First-principles data

zinc-blende CdTe (F-43m), Na on Cd's site next to interstitial H, in its lowest form at each charge / HSE06 hybrid DFT (remark: not checked against measurements) / ΔE^f (q = 0, hydrostatic, ΔV/V0 = -1.5%) 35 meV / ΔE^f (q = 0, hydrostatic, ΔV/V0 = +1.5%) -52 meV / strain-induced change in formation energy of the defect in charge state 0, most favourable orientation, (001) biaxial strain of -2% 22 meV / strain-induced change in formation energy of the defect in charge state 0, most favourable orientation, (001) biaxial strain of +2% -61 meV / E_form(ε = -1%) − E_form(ε = 0), uniaxial σ ∥ [110], q = 0, lowest-energy orientation -5 meV / E_form(ε = +1%) − E_form(ε = 0), uniaxial σ ∥ [110], q = 0, lowest-energy orientation -25 meV